DFT results

According to PET-OMat-S (machine-learned potential), orthorhombic In₂SeS (Pmn2₁, orthorhombic) (remark: without LO-TO splitting) has a highest phonon wavenumber at q = 0 (without LO–TO splitting) of 293 1/cm. According to MACE-MPA-0 (machine-learned potential), tetragonal RuPbO₄ (P4̄2₁m, tetragonal) (remark: without LO-TO splitting) has a highest phonon wavenumber at q = 0 (without LO–TO splitting) of 573 1/cm. At the EAM (force field) level, monoclinic Mo₃WTa (Cm, monoclinic) (remark: without LO-TO splitting) shows a highest phonon wavenumber at q = 0 (without LO–TO splitting) of 263 1/cm. At the PET-OMat-S (machine-learned potential) level, tetragonal Cu₂AgNi (I4̄m2, tetragonal) (remark: without LO-TO splitting) shows a highest phonon wavenumber at q = 0 (without LO–TO splitting) of 235 1/cm. According to PET-OMat-S (machine-learned potential), Nb2AsP (Imm2) (remark: without LO-TO splitting) has a highest phonon wavenumber at q = 0 (without LO–TO splitting) of 358 1/cm. According to PET-OMat-S (machine-learned potential), trigonal Sn₂Si₃C₄Ge (P3m1, trigonal) (remark: without LO-TO splitting) has a highest phonon wavenumber at q = 0 (without LO–TO splitting) of 792 1/cm. At the GGA-PBEsol level, tetragonal NiPd₂IrGe₂ (P4/nmm, tetragonal) (remark: without LO-TO splitting) shows a highest phonon wavenumber at q = 0 (without LO–TO splitting) of 290 1/cm. According to LDA, a freestanding sheet of hexagonal graphite (carbon) (layer count 1) (remark: doubtful: differences from other cells or methods may come from unequal k-meshes, smearings or other settings; without LO-TO splitting) has a highest phonon wavenumber at q = 0 (without LO–TO splitting) of 1609 1/cm. At the PET-OMat-S (machine-learned potential) level, monoclinic PbAu₂Na₂Ge (Cm, monoclinic) (remark: without LO-TO splitting) shows a highest phonon wavenumber at q = 0 (without LO–TO splitting) of 180 1/cm. At the LDA level, orthorhombic CuRhF₈ (Imm2, orthorhombic) (remark: without LO-TO splitting) shows a highest phonon wavenumber at q = 0 (without LO–TO splitting) of 695 1/cm. According to PBE+D3(BJ), monoclinic PtSnS₂Se₂ (Pm, monoclinic) (remark: without LO-TO splitting) has a highest phonon wavenumber at q = 0 (without LO–TO splitting) of 308 1/cm. At the PET-OMAD-S+D3(BJ) (machine-learned potential) level, monoclinic ZnCd₂Cl₆ (C2/m, monoclinic) (remark: without LO-TO splitting) shows a highest phonon wavenumber at q = 0 (without LO–TO splitting) of 246 1/cm. At the GGA-PBE level, rhombohedral ZnCuSe₂ (R3m, rhombohedral) (remark: without LO-TO splitting) shows a highest phonon wavenumber at q = 0 (without LO–TO splitting) of 203 1/cm. According to GGA-PBEsol, monoclinic AgLiSe (P2₁, monoclinic) (remark: without LO-TO splitting) has a highest phonon wavenumber at q = 0 (without LO–TO splitting) of 347 1/cm. At the MACE-MPA-0 (machine-learned potential) level, Al3PAs2 (Imm2) (remark: without LO-TO splitting) shows a highest phonon wavenumber at q = 0 (without LO–TO splitting) of 391 1/cm. According to SevenNet-l3i5 (machine-learned potential), monoclinic Ge₂BiSbTe₅ (Cm, monoclinic) (remark: without LO-TO splitting) has a highest phonon wavenumber at q = 0 (without LO–TO splitting) of 155 1/cm.